DFT results

| Compound | Space group | System | Method | Result | experiment |
|---|---|---|---|---|---|
| Sn2GeSi (0 1 0) | P2_1/m | 4.3 Å thick hydrogen-passivated film | HSE06 | calculated minimum vertical band gap 2.629 eV; surface formation energy with respect to the bulk and H2 molecules 0.303 J m⁻² | - |
| γ-CuI (1 1 0) | - | film thickness 12.6 Å | HSE06 | calculated minimum vertical band gap 2.910 eV | bulk CuI (F-43m): band gap 2.95 eV (298 K) |
| Sc2Te3 (0 0 1) | Fddd | film thickness 6.1 Å | HISS | calculated minimum vertical band gap 1.762 eV | - |
| CoGeTe (0 0 1) | Pbca | film thickness 5.5 Å | HSE06 | calculated minimum vertical band gap 0.754 eV | bulk CoGeTe (orthorhombic, Pbca): band gap 0.6 eV (approximate) |